At the r2SCAN+rVV10 level, CsCuS (space group Cmcm) shows a total magnetic moment per atom of 0.0 μ_B/atom.
According to DFT (r2SCAN), TiFe3 (space group Pm-3m) has a total magnetic moment per atom of 1.5 μ_B/atom.
At the DFT (r2SCAN) level, Ba2OF2 (space group P-3m1) shows a total magnetic moment per atom of 0.0 μ_B/atom.
According to DFT (r2SCAN), SrLuPd (space group P-62m) has a total magnetic moment per atom of 0.0 μ_B/atom.
According to DFT (r2SCAN), CaAlB4 (space group P6/mmm) has a total magnetic moment per atom of 0.0 μ_B/atom.
At the r2SCAN+D4 level, SiHClF6 (space group P1) shows a total magnetic moment per atom of 0.0 μ_B/atom.
According to DFT (PBEsol), tungsten aluminium boride MAB phase has a total magnetic moment per atom of 0.0 μ_B/atom.
At the vdW-DF-cx level, K6AsOBr (space group F-43m) shows a total magnetic moment per atom of 0.0 μ_B/atom.
According to r2SCAN+rVV10, Si8B2As4O25 (space group R3) has a total magnetic moment per atom of 0.0 μ_B/atom.
According to r2SCAN+rVV10, Cs2Hf2O5 (space group C2/m) has a total magnetic moment per atom of 0.0 μ_B/atom.
At the rev-vdW-DF2 level, Li3MgZn2Sb3 (space group Imm2) shows a total magnetic moment per atom of 0.0 μ_B/atom.
According to DFT (r2SCAN), niobium monoboride (space group Fm-3m) has a total magnetic moment per atom of 0.0 μ_B/atom.
According to r2SCAN+rVV10, CoPtCu2Au7O2 (space group R3m) has a total magnetic moment per atom of 0.0 μ_B/atom.
At the r2SCAN+rVV10 level, CuPO2F2 (space group C2/m) shows a total magnetic moment per atom of 0.0 μ_B/atom.
At the DFT (r2SCAN) level, BaAg2Au2Sb2 (space group R-3m) shows a total magnetic moment per atom of 0.0 μ_B/atom.
According to DFT (r2SCAN), PtIn8Bi2 (space group P4/mmm) has a total magnetic moment per atom of 0.0 μ_B/atom.